Within DFT-HSE06, a fluorine atom occupying a carbon lattice site complexed with a phosphorus atom occupying a carbon lattice site in 4H-carborundum (kk configuration on the C sublattice in 4H, +1 charge state, total spin 1/2, near-C1 symmetry) is found to have a total spin population on the C atoms of 0.25 electrons, a total spin population on the F atoms of 0.06 electrons, a total spin population on the P atoms of 0.02 electrons and a total spin population on the Si atoms of 0.67 electrons.
A carbon atom occupying an oxygen lattice site complexed with a zirconium atom occupying a hafnium lattice site in monoclinic hafnium dioxide (q = +1, S = 1/2, 3-fold coordinated O site with a mean Hf–O distance of 2.08 Å, approximate C1 symmetry) was studied in r²SCAN on HSE06 geometries, where its total spin population on the C atoms equals 0.71 electrons, its total spin population on the Hf atoms equals 0.04 electrons, its total spin population on the O atoms equals 0.22 electrons and its total spin population on the Zr atoms equals 0.02 electrons.